Simulation summary

When the gas-phase reaction BiH2(OEt) → BiH3 + MeCHO is calculated with ωB97M-V//PBE0-D3(BJ) (remark: not checked against measurements), the single-step barrier height in enthalpy at 298 K is 201.3 kJ/mol, the single-step Gibbs free energy barrier at 298 K and 1 bar is 201 kJ/mol, the single-step Gibbs free energy barrier at 500 K and 1 bar is 201 kJ/mol and the single-step Gibbs free energy barrier at 700 K and 1 bar is 200 kJ/mol.

When the gas-phase reaction B(OEt)3 + H2S → B(OEt)2(SH) + EtOH is calculated with r²SCAN-D4//PBE0-D3(BJ) (remark: not checked against measurements; the barrier from the reactants' complex may be much higher), the Δ‡H (one step, 298 K, from separated reactants) is 98.9 kJ/mol.

When the gas-phase reaction SiH2Cl2 + (CH3)2NNH2 → SiHCl2NHN(CH3)2 + H2 is calculated with PW6B95-D3(BJ)//ωB97X-D3(BJ) (remark: the same calculation in ωB97M-V missed its lab check on activation energies), the H(TS) − H(separated reactants) at 298 K on the singlet (S = 0) surface is 136.2 kJ/mol.

When the vapor-phase conversion of Si(CH3)3(N(CH3)2) to Si(CH2CH3)(CH3)2(N(CH3)2) through ligand exchange with Zn(C2H5)2 (coproduct Zn(C2H5)(CH3)) is calculated with ωB97M-V//ωB97X-D3(BJ) (remark: not checked against measurements), the H(TS) − H(separated reactants) at 298 K on the singlet (S = 0) surface is 148.2 kJ/mol.

We ran RPBE//PBE0-D3(BJ) on the gas-phase reaction Si2Cl6 → SiCl4 + SiCl2 (remark: the same calculation in ωB97M-V missed its lab check on main-group barriers) and found that its activation enthalpy of an individual reaction step at 298 K is 175.1 kJ/mol.

We ran PBE0-D3(BJ)//ωB97X-D3(BJ) on the gas-phase silylation reaction MoOCl3 + SiHCl3 → MoO(SiCl3)Cl2 + HCl (remark: not checked against measurements) and found that its H(TS) − H(separated reactants) at 298 K on the doublet (S = 1/2) surface is 100.2 kJ/mol.

We ran PBE0-D3(BJ) on the gas-phase reaction Si(NEt2)4 → Si(NHEt)(NEt2)3 + C2H4 (remark: not checked against measurements) and found that its single-step barrier height in enthalpy at 298 K is 284.0 kJ/mol and its Δ‡S (one step, 298 K, 1 bar) is 9 J/(mol K).

When the gas-phase reaction Ba(Me-amd)2 + H2O → Ba(OH)(Me-amd) + HMe-amd (Me-amd: N,N'-dimethylacetamidinato) is calculated with ωB97M(2)//PBE0-D3(BJ) (remark: not checked against measurements; the saddle lies below the separated products; the reactants first form a complex; the barrier from the reactants' complex may be much higher), the Δ‡H (one step, 298 K, from separated reactants) is -70.7 kJ/mol.

When the gas-phase reaction CuEt → CuH + C2H4 is calculated with PBE0-D3(BJ) (remark: not checked against measurements), the single-step barrier height in enthalpy at 298 K is 175.3 kJ/mol and the Δ‡S (one step, 298 K, 1 bar) is -11 J/(mol K).

We ran PBE0-D3(BJ) on the gas-phase reaction PH2(SMe) → PH + MeSH (remark: not checked against measurements; the saddle lies below the separated products; the products need a change of spin) and found that its single-step barrier height in enthalpy at 298 K is 214.5 kJ/mol and its Δ‡S (one step, 298 K, 1 bar) is 7 J/(mol K).

When the gas-phase reaction SiH3Me → SiH2 + CH4 is calculated with PBE0-D3(BJ) (remark: the same calculation in ωB97M-V missed its lab check), the single-step barrier height in enthalpy at 298 K is 288.0 kJ/mol and the Δ‡S (one step, 298 K, 1 bar) is 17 J/(mol K).

When the gas-phase reaction SiCl2I2 → SiCl2 + I2 is calculated with PBE0-D3(BJ) (remark: the same calculation in ωB97M-V missed its lab check on main-group barriers), the activation enthalpy of an individual reaction step at 298 K is 300.5 kJ/mol and the ΔS‡ at 298 K and 1 bar for one step is 20 J/(mol K).

We ran r²SCAN-D4//ωB97X-D3(BJ) on the gas-phase reaction NH3 + Si(OCH3)(OSiH3)3 → Si(OH)(OSiH3)3 + CH3NH2 (second reactant: a molecular model of a methoxy group; surface modeled: silica) (remark: not checked against measurements) and found that its H(TS) − H(separated reactants) at 298 K on the singlet (S = 0) surface is 261.9 kJ/mol.

We ran ωB97M-V//ωB97X-D3(BJ) on the gas-phase protolysis NbF5 + CH3OH → Nb(CH3O)F4 + HF (remark: this method missed its lab check on activation energies; the saddle lies below the separated products) and found that its H(TS) − H(separated reactants) at 298 K on the singlet (S = 0) surface is -4.3 kJ/mol.

We ran r²SCAN-D4//ωB97X-D3(BJ) on the homogeneous gas reaction in which MoCl5 and Zn(C2H5)2 swap ligands to yield Mo(C2H5)Cl4 and Zn(C2H5)Cl (remark: not checked against measurements) and found that its H(TS) − H(separated reactants) at 298 K on the doublet (S = 1/2) surface is -26.7 kJ/mol.

When the gas-phase protolysis Pt(CH3)2(CO)2 + HCl → Pt(CH3)Cl(CO)2 + CH4 is calculated with r²SCAN-D4//ωB97X-D3(BJ) (remark: the same calculation in ωB97M-V missed its lab check on activation energies), the H(TS) − H(separated reactants) at 298 K on the singlet (S = 0) surface is 67.3 kJ/mol.

When the gas-phase reaction Si(nPr)(NMe2)3 → SiH(NMe2)3 + propene is calculated with CCSD(T)//PBE0-D3(BJ) (remark: not checked against measurements), the single-step barrier height in enthalpy at 298 K is 339.4 kJ/mol.

We ran ωB97M-V//ωB97X-D3(BJ) on the protonolysis reaction NbCl5 + (CH3)3CNH2 → Nb((CH3)3CNH)Cl4 + HCl in the gas phase (remark: this method missed its lab check on activation energies) and found that its H(TS) − H(separated reactants) at 298 K on the singlet (S = 0) surface is 28.3 kJ/mol.

We ran PW6B95-D3(BJ)//ωB97X-D3(BJ) on the gas-phase reaction WCl5 + SiH(OSiH3)3 → WHCl4 + SiCl(OSiH3)3 (second reactant: a molecular model of a hydride; surface modeled: silica) (remark: not checked against measurements; strong spin-orbit coupling is left out) and found that its H(TS) − H(separated reactants) at 298 K on the doublet (S = 1/2) surface is 28.3 kJ/mol.

We ran CCSD(T)//PBE0-D3(BJ) on the gas-phase reaction SiMe3(OMe) + HF → SiMe2F(OMe) + CH4 (remark: not checked against measurements; the barrier from the reactants' complex may be much higher) and found that its Δ‡H (one step, 298 K, from separated reactants) is 138.7 kJ/mol.

We ran ωB97M-V//PBE0-D3(BJ) on the gas-phase reaction AlH2(iBu) → AlH3 + Me2C=CH2 (remark: this method missed its lab check; the saddle lies below the separated products) and found that its single-step barrier height in enthalpy at 298 K is 93.5 kJ/mol, its single-step Gibbs free energy barrier at 298 K and 1 bar is 98 kJ/mol, its single-step Gibbs free energy barrier at 500 K and 1 bar is 101 kJ/mol and its single-step Gibbs free energy barrier at 700 K and 1 bar is 103 kJ/mol.

When the gas-phase reaction In(NEtMe)3 + H2S → In(NEtMe)2(SH) + HNEtMe is calculated with CCSD(T)//ωB97M-V (remark: not checked against measurements; the reactants first form a complex; the barrier from the reactants' complex may be much higher), the Δ‡H (one step, 298 K, from separated reactants) is -32.3 kJ/mol.

When the gas-phase reaction Ge2H6 + H2O → GeH2(GeH3)(OH) + H2 is calculated with ωB97M-V//PBE0-D3(BJ) (remark: not checked against measurements; the barrier from the reactants' complex may be much higher), the Δ‡H (one step, 298 K, from separated reactants) is 199.5 kJ/mol, the one-step Gibbs free energy barrier at 298 K and 1 bar relative to the separated reactants is 237 kJ/mol, the one-step Gibbs free energy barrier at 500 K and 1 bar relative to the separated reactants is 263 kJ/mol and the one-step Gibbs free energy barrier at 700 K and 1 bar relative to the separated reactants is 288 kJ/mol.

We ran r²SCAN-D4//PBE0-D3(BJ) on the gas-phase reaction ZrCl4 + H2S → ZrCl3(SH) + HCl (remark: not checked against measurements; the saddle lies below the separated products; the barrier from the reactants' complex may be much higher) and found that its Δ‡H (one step, 298 K, from separated reactants) is 49.1 kJ/mol.

We ran PBE0-D3(BJ) on the gas-phase reaction Sn(iPr)(NMe2)3 + HF → SnF(NMe2)3 + C3H8 (remark: not checked against measurements; the barrier from the reactants' complex may be much higher) and found that its Δ‡H (one step, 298 K, from separated reactants) is 83.0 kJ/mol and its S(TS) − ΣS(separated reactants) at 298 K and 1 bar, one step is -148 J/(mol K).

When the gas-phase reaction CH3N(CH3)CH2CH2NCH2 → HN(CH3)2 + CH2CHNCH2 is calculated with CCSD(T)//PBE0-D3(BJ) (remark: the same calculation in ωB97M-V missed its lab check on main-group barriers), the activation enthalpy of an individual reaction step at 298 K is 230.2 kJ/mol.

We ran ωB97M(2)//PBE0-D3(BJ) on the gas-phase reaction ZrCl4 + NH3 → ZrCl3(NH2) + HCl (remark: not checked against measurements; the saddle lies below the separated products; the barrier from the reactants' complex may be much higher) and found that its Δ‡H (one step, 298 K, from separated reactants) is 74.3 kJ/mol.

We ran CCSD(T)//PBE0-D3(BJ) on the gas-phase reaction Al(CH3CH(CH2)CH3)2F → Al(CH3CH(CH2)CH3)(CH3)F + CH3CHCH2 (remark: the same calculation in ωB97M-V missed its lab check on main-group barriers) and found that its activation enthalpy of an individual reaction step at 298 K is 154.9 kJ/mol.

When the gas-phase silylation WH2Cp2 + SiH4 → WH(SiH3)Cp2 + H2 is calculated with r²SCAN-D4//ωB97X-D3(BJ) (remark: not checked against measurements), the H(TS) − H(separated reactants) at 298 K on the singlet (S = 0) surface is 188.2 kJ/mol.

When the gas-phase reaction AlHBr2 → AlBr + HBr is calculated with ωB97M(2)//PBE0-D3(BJ) (remark: the same calculation in ωB97M-V missed its lab check on main-group barriers), the activation enthalpy of an individual reaction step at 298 K is 277.4 kJ/mol.

We ran r²SCAN-D4//PBE0-D3(BJ) on the gas-phase reaction InMe2(OiPr) → InMe2(OH) + propene (remark: not checked against measurements) and found that its single-step barrier height in enthalpy at 298 K is 235.6 kJ/mol.

When the homogeneous gas reaction in which Pt(CH2CHCH2)2 and Al(CH3)3 swap ligands to yield Pt(CH2CHCH2)(CH3) and Al(CH2CHCH2)(CH3)2 is calculated with ωB97M-V//ωB97X-D3(BJ) (remark: not checked against measurements; the saddle lies below the separated products), the H(TS) − H(separated reactants) at 298 K on the singlet (S = 0) surface is 20.4 kJ/mol.